Computed values

transition-state theory on RPBE with PBEsol's prefactor predicts that an Al self-adatom on Al(111) with 25 at.% Mn in the outermost layer (remark: not checked against measurements; the adatom is metastable, as it's lower once it enters or rearranges the surface; the adatom is partly embedded, or the surface buckles under it; the added element's arrangement is assumed) has a single-path hopping rate in the most favourable direction at 25 °C of 18000 s⁻¹, a single-path hopping rate in the most favourable direction at 100 °C of 1e+06 s⁻¹, a single-path hopping rate in the most favourable direction at 250 °C of 1.1e+08 s⁻¹ and a single-path hopping rate in the most favourable direction at 400 °C of 1.4e+09 s⁻¹.
ωB97M-V/SMD//B3LYP-D4 predicts that the third intermediate in the aqueous oxidation of the Ge-Si bond of Ge(SiH3)2(OH)-SiH3 (a cluster model of SiGe) by H2O2 with F⁻ (3 further explicit waters, etchant at 1 mol/L, its parts already together, multistep oxidation; at this point: with the bond broken and nothing in its place) has an IAO net charge q(Ge) of the central atom of -0.08 e and an IAO charge on the leaving Si of 1.04 e.
optB88-vdW on rev-vdW-DF2 geometries gives an ordered monolayer of the phosphonic acid C6H7O3P (R-PO(OH)2 → RPO3H* + H*, R = phenyl, H* on a surface anion) on bare tetragonal SrTiO3(001), SrO-ended (remark: this kind of calculation missed its lab check; at one density or more, protons moved, so the layer isn't quite the equation's product; at one density or more, includes a rearrangement of the surface) an optimal packing density among 2.2, 3.3 and 4.95 (lowest energy per molecule) of 2.20 molecules/nm².
ωB97X-D3(BJ) predicts that the product complex of the gas-phase silylation TaH3Cp2 + SiH4 → TaH3(SiH3)Cp + CpH (singlet) has a r(H–C) for the bond made in the reaction of 1.10 Å and a MBO(H–C) for the bond formed during the reaction of 0.94.
HSE06 on r2SCAN geometries gives an O atom (bonded to 3 In and 1 Zn; 2.81 Å from the defect) at interstitial H (charge -1; as H on metal; nearest metals In at 1.9 Å, In at 2.0 Å, Zn at 2.9 Å, In at 3.1 Å and In at 3.1 Å) in amorphous In-Zn-O with In:Zn = 2:1 (remark: such values missed their lab check; a learned potential made the glass; usually not the lowest form at this charge) an oxygen-17 quadrupolar coupling C_Q of -2.17 MHz.
DFT (r2SCAN) gives Hf at the Mo(110)/TiN(111) coincidence interface with N-terminated TiN (A = 0.98 nm² per solute, coincidence lattice of 14:13 surface meshes, azimuthal rotation 0.8°, TiN strained by 0.2% and -2.7%) (remark: not checked against measurements; an idealized interface, with no sites tried inside the TiN; the fracture surfaces are metastable) an E_seg,FS (solute, bulk Mo substitutional site to Mo fracture surface, negative if bound) of -0.95 eV.
r2SCAN+rVV10 predicts that rock salt ZnO with Se on 2.08% of the anion sites (fully relaxed Zn48O47Se supercell) has a volume/cation of 19.62 Å^3.
RPBE on r2SCAN geometries predicts that diffusion of interstitial zinc in Ti (P63/mmc, No. 194) (remark: not checked against measurements) has a formation energy of the highest transition state for Zn migration, referenced to bulk Zn of 2.52 eV and an energy of the true interstitial relative to the lowest-energy configuration, in which it occupies a host site of 0.30 eV.
ωB97M-V/SMD//B3LYP-D4 with no outer waters predicts that the aqueous-phase ligand substitution step [Hf(OH)2(H2O)6]²⁺ + C6H6O ⇄ [Hf(C6H5O)(OH)(H2O)6]²⁺ + H2O (ligand, in any protonation state: phenolate) (remark: not checked against measurements, and ωB97M-V/SMD's mean absolute error on binding constants is 9.3 log units) has a log10 equilibrium constant (25 °C) of 0.8 and a standard reaction Gibbs energy at 25 °C of -4.4 kJ/mol.
harmonic transition-state theory on optB88-vdW//rev-vdW-DF2 predicts that the reaction CH3* → CH2* + H* on Ni-terminated δ-Ni2Si(100) (axes b < a < c) precovered with 7.6 CH3 per nm² (1.05 nm² cell) (remark: the same calculation in rev-vdW-DF2 missed its lab check on clean surfaces' barriers; the layer rearranges into a higher form than its reference, and a lower one may exist; the search may have missed a lower arrangement of the layer) has a log10(k1/s⁻¹), forward step, T = 200 °C of 7.1, a log10(k1/s⁻¹), forward step, T = 300 °C of 8.2, a log10(k1/s⁻¹), forward step, T = 400 °C of 8.9 and a log10 kb (s⁻¹ per site, unit coverages) at 300 °C of 10.6.
HSE06 on r2SCAN geometries predicts that an O atom (bonded to 1 Ga and 3 Zn; 2.42 Å from the defect) at interstitial H (charge -1; as H on metal; nearest metals Zn at 1.7 Å, Ga at 1.8 Å, Zn at 2.6 Å, Ga at 2.7 Å and Zn at 2.7 Å) in amorphous Ga-Zn oxide (Ga:Zn = 1:1) (remark: such values missed their lab check; a learned potential made the glass; usually not the lowest form at this charge) has an oxygen-17 quadrupolar coupling C_Q of -3.72 MHz.
HSE06 on r2SCAN geometries predicts that an O atom (bonded to 2 In, 1 Ga and 1 Zn; 3.77 Å from the defect) at an O vacancy holding one H (charge -1; as H on metal; the missing O was bonded to 2 Ga; nearest metals Ga at 1.9 Å, Ga at 2.3 Å, Zn at 2.6 Å, Ga at 2.9 Å and Zn at 3.0 Å) in a-InGaZnO (In:Ga:Zn = 1:4:1) (remark: such values missed their lab check; a learned potential made the glass; metals trap two of the electrons, and in HSE06 such forms are almost never as stable as charge +1) has an oxygen-17 quadrupolar coupling C_Q of -2.75 MHz.
hybrid DFT (HSE06) predicts that Hf on La's site next to Zr on La's site in hexagonal La2O3 (P-3m1) (in its lowest form at each charge) (remark: not checked against measurements) has a formation energy change ΔE_form of the defect in charge state 0 for a -1.5% hydrostatic change in cell volume of -58 meV, a formation energy change ΔE_form of the defect in charge state 0 for a +1.5% hydrostatic change in cell volume of 22 meV, an E_form(ε_biax = -2%) − E_form(ε_biax = 0), (001) plane, q = 0 of -442 meV, an E_form(ε_biax = +2%) − E_form(ε_biax = 0), (001) plane, q = 0 of 266 meV, a formation energy at -1% strain under [100] uniaxial stress relative to the unstrained crystal, charge state 0, energetically most favourable orientation of -85 meV and a formation energy at +1% strain under [100] uniaxial stress relative to the unstrained crystal, charge state 0, energetically most favourable orientation of -64 meV.
DD-r2SCAN gives a titanium-for-silicon substitution paired with a boron-for-silicon substitution in beta-Si3N4 (ground-state configuration in each charge state) (remark: not checked against measurements) a charge-state transition level (-/0) referenced to the VBM of 1.35 eV, a linear pressure coefficient of ε(0/-1) − E_VBM of -1 meV/GPa and a pressure coefficient of the depth of the (0/-1) charge transition level below the conduction band edge of 15 meV/GPa.
r2SCAN on HSE06 geometries gives a carbon interstitial paired with boron at a substitutional site in diamond (C) (charge 0, spin 1/2, about Cs symmetry, nucleus: C with 3 C at 1.25 to 1.44 Å and 1 B at 1.89 Å, part of the defect, 1.25 Å from the atom with the most spin) (remark: in a test radical the isotropic part was over 25% off the all-electron value) an isotropic ¹³C hyperfine coupling constant of -38.5 MHz and an anisotropic ¹³C HFC A_aniso (A∥ = A_iso + 2A_aniso) of -6.06 MHz.
LAK on r2SCAN geometries gives an O atom (bonded to 1 In and 3 Zn; 2.70 Å from the defect) at an O vacancy (charge 0; the missing O was bonded to 1 Ga and 3 Zn; nearest metals Zn at 1.5 Å, Ga at 2.2 Å, Zn at 2.4 Å, Zn at 2.6 Å and Ga at 3.1 Å) in a-InGaZnO (In:Ga:Zn = 1:3:6) (remark: such values missed their lab check; a learned potential made the glass; it may ionize in a larger cell) an oxygen-17 quadrupolar coupling C_Q of -4.25 MHz.